The reaction O-H* + SiH3(NiPr2) → O-SiH3* + HNiPr2 (first ligand exchange) on α-quartz SiO2(10-10) with 7.6 vicinal silanol groups per nm² (1.31 nm² slab cell) was studied in ωB97M-V//r²SCAN+rVV10 (remark: not checked against measurements), where its ΔE_ads before reaction (negative if bound) equals -0.76 eV, its E(separated products) − E(separated reactants) equals -0.67 eV, its E(adsorbed products) − E(separated reactants), before desorption equals -1.06 eV and its E_des of the gaseous product equals 0.39 eV.